Task: estimate the HSE12s result for B substituting for C (site 2 of 3) in Ta4TiC5 in R-3m (1 in 20).
Answer: density of states within about 0.4 eV of the Fermi level 0.256 states/eV per atom

Task: estimate the PET-OMat-S (machine-learned potential) result for the orthorhombic TaWMo2 (010) surface in Immm (4.5 Å film).
Answer: surface energy 2.75 J/m²

Task: estimate the DFT-r2SCAN result for La substituting for Tb in cubic TbB6 in Pm-3m (1 in 4) (remark: doubtful: the cells may be in different spin or electronic states, so their differences needn't come from the stated change).
Answer: density of states within about 0.4 eV of the Fermi level 0.358 states/eV per atom, spin polarisation near the Fermi level -71.22 %, net spin moment of the cell 16.88 μB and largest spin moment on one atom 5.648 μB

Task: estimate the SCAN0 result for monoclinic Te2O2SeS in Pm (remark: doubtful: it includes the strain energy of another functional's geometry).
Answer: energy of mixing from TeOSe and TeOS in the P21/m structure 2.735 meV/atom

Q: What does DFT-HSE06 give for the (10-10) surface of ScIn2N3 in P-3m1 (11.3 Å film)?
A: The work function is 5.00 eV.

Q: What does DFT-HSE06 give for orthorhombic SrCdH4F8 in F222?
A: The mean distance from Cd to its 8 nearest neighbours is 2.362 Å.

Q: What does DFT (LDA) give for a neutral C vacancy (site 2 of 2) in GeC in P2/m (32-atom cell) (remark: doubtful: the moment doesn't fit the electron count, so bands are partly filled on this k-mesh)?
A: The net spin moment of the cell is 0.851 μB and the largest spin moment on one atom is 0.122 μB.

Task: estimate the evGW0@r2SCAN result for monoclinic Al8P5Bi3 in Pm.
Answer: calculated band gap 0.48 eV